DFT results

We ran DD-PBE0 on HSE06 geometries on Tc on Si's site in beta-Si3N4 (P63/m) (charge +1, spin 1, about Cs symmetry, nucleus: Si with 4 N at 1.72 to 1.75 Å, 3.09 Å from the atom with the most spin, mean of 2 alike) (remark: the isotropic part lacks core polarization) and found that its ²⁹Si isotropic hf coupling (A_xx + A_yy + A_zz)/3 is -8.45 MHz and its anisotropic ²⁹Si hyperfine constant b (A∥ = a + 2b) is -0.87 MHz.
When Ti_Hf in zircon-type hafnium(IV) silicate (charge -2, spin 1, about Cs symmetry, nucleus: Si with 4 O at 1.60 to 1.63 Å, 3.53 Å from the atom with the most spin) is calculated with PBEsol on HSE06 geometries (remark: the isotropic part lacks core polarization), the ²⁹Si isotropic hf coupling (A_xx + A_yy + A_zz)/3 is -4.64 MHz and the anisotropic ²⁹Si hyperfine constant b (A∥ = a + 2b) is 0.46 MHz.
We ran r2SCAN on HSE06 geometries on Mn on Si's site in zinc-blende SiGe (F-43m) (an ordered alloy, charge -1, spin 2, about Cs symmetry, nucleus: Si with 4 Ge at 2.36 to 2.41 Å, 3.99 Å from the atom with the most spin, mean of 2 alike) (remark: may be spin-contaminated; the isotropic part lacks core polarization) and found that its ²⁹Si isotropic hf coupling (A_xx + A_yy + A_zz)/3 is -7.00 MHz and its anisotropic ²⁹Si hyperfine constant b (A∥ = a + 2b) is -0.62 MHz.
We ran PBEsol on HSE06 geometries on P on Si's site next to a vacancy of Si in 3C-SiC (F-43m) (3C polytype, charge -1, spin 1, about Cs symmetry, nucleus: Si with 4 C at 1.82 to 1.91 Å, 3.67 Å from the atom with the most spin) (remark: the isotropic part lacks core polarization) and found that its ²⁹Si isotropic hf coupling (A_xx + A_yy + A_zz)/3 is 9.72 MHz and its anisotropic ²⁹Si hyperfine constant b (A∥ = a + 2b) is 0.02 MHz.
We ran DFT-HSE06 on the S_Si–Fᵢ complex in elemental silicon-I (charge 0, spin 1/2, about Cs symmetry, nucleus: Si with 4 Si at 2.36 to 2.37 Å, 8.06 Å from the atom with the most spin) (remark: probably depends on the cell's size; sensitive to the k-mesh; the isotropic part lacks core polarization) and found that its ²⁹Si isotropic hf coupling (A_xx + A_yy + A_zz)/3 is -19.8 MHz and its anisotropic ²⁹Si hyperfine constant b (A∥ = a + 2b) is -0.28 MHz.
When B on Si's site next to O on N's site in Si2N2O (Cmc21) (charge +1, spin 1/2, about C1 symmetry, nucleus: Si with 1 O at 1.61 Å and 3 N at 1.70 to 1.84 Å, 1.84 Å from the atom with the most spin) is calculated with DD-PBE0 on HSE06 geometries (remark: the isotropic part lacks core polarization), the ²⁹Si isotropic hf coupling (A_xx + A_yy + A_zz)/3 is 25.0 MHz and the anisotropic ²⁹Si hyperfine constant b (A∥ = a + 2b) is 0.40 MHz.
When the N_O–Zr_Si complex in alpha-quartz silicon(IV) oxide (charge +2, spin 1/2, about C1 symmetry, nucleus: Si with 3 O at 1.58 to 1.69 Å and 1 N at 1.79 Å, 1.79 Å from the atom with the most spin) is calculated with PBEsol on HSE06 geometries (remark: the isotropic part lacks core polarization), the ²⁹Si isotropic hf coupling (A_xx + A_yy + A_zz)/3 is 9.55 MHz and the anisotropic ²⁹Si hyperfine constant b (A∥ = a + 2b) is -1.60 MHz.
When the Si_B–V_B complex in h-boron nitride (at the measured lattice, charge -1, spin 1/2, about C1 symmetry, nucleus: Si with 4 N at 1.64 to 1.92 Å, part of the defect, 4.01 Å from the atom with the most spin) is calculated with DD-PBE0 on HSE06 geometries (remark: the isotropic part lacks core polarization), the ²⁹Si isotropic hf coupling (A_xx + A_yy + A_zz)/3 is 0.52 MHz and the anisotropic ²⁹Si hyperfine constant b (A∥ = a + 2b) is 0.31 MHz.
We ran PBEsol on HSE06 geometries on P on Si's site next to a vacancy of O in ZrSiO4 (I41/amd) (charge 0, spin 1/2, about Cs symmetry, nucleus: Si with 4 O at 1.62 to 1.63 Å, 7.3 Å from the atom with the most spin) (remark: the isotropic part lacks core polarization) and found that its ²⁹Si isotropic hf coupling (A_xx + A_yy + A_zz)/3 is -10.4 MHz and its anisotropic ²⁹Si hyperfine constant b (A∥ = a + 2b) is -0.59 MHz.
When the O_As–Si_As complex in zinc-blende gallium monoarsenide (F-43m) (charge -1, spin 1/2, about C1 symmetry, nucleus: Si with 4 Ga at 2.37 to 2.42 Å, part of the defect, 4.53 Å from the atom with the most spin) is calculated with r2SCAN on HSE06 geometries (remark: this charge is never the stable one; rough, as it's sensitive to the k-mesh; the isotropic part lacks core polarization), the ²⁹Si isotropic hf coupling (A_xx + A_yy + A_zz)/3 is -3.86 MHz and the anisotropic ²⁹Si hyperfine constant b (A∥ = a + 2b) is -0.99 MHz.